{"formula": "ReS6TaW", "sg": "No. 8", "xc": "HSE06+D3(BJ)", "electron effective mass [m₀]": 0.77}
{"formula": "strontium thiogallate (SrGa2S4)", "sg": "No. 97", "xc": "DFT (LDA)", "electron effective mass [m₀]": 0.39}
{"formula": "Cd4ZnSSe4", "sg": "R3m", "xc": "r2SCAN+D3(BJ)", "electron effective mass [m₀]": 0.11}
{"formula": "TiP2S6", "sg": "R3", "xc": "r2SCAN+D3(BJ)", "electron effective mass [m₀]": 1.60}
{"formula": "I4SeTl2", "sg": "No. 139", "xc": "DFT (LDA)", "electron effective mass [m₀]": 0.46}
{"formula": "Br6Mg2V", "sg": "No. 12", "xc": "r2SCAN+D3(BJ)", "remark": "doubtful: differences from other cells or methods may come from unequal k-meshes, smearings or other settings", "electron effective mass [m₀]": 1.81}
{"formula": "O4SbSc", "sg": "No. 14", "xc": "DFT-r2SCAN", "electron effective mass [m₀]": 0.47}
{"formula": "CsF4MgTl", "sg": "No. 107", "xc": "DFT (LDA)", "electron effective mass [m₀]": 0.62}
{"formula": "BrCl5KNa2Y", "sg": "No. 1", "xc": "DFT-HSE06", "electron effective mass [m₀]": 0.43}
{"formula": "HNa2PZn", "sg": "No. 11", "xc": "r2SCAN+D3(BJ)-ATM", "electron effective mass [m₀]": 0.55}
{"formula": "Cd2MgO6Zn3", "sg": "No. 157", "xc": "r2SCAN+D3(BJ)", "electron effective mass [m₀]": 0.20}
{"formula": "Mg6S5Te", "sg": "No. 21", "xc": "DFT-r2SCAN", "electron effective mass [m₀]": 0.32}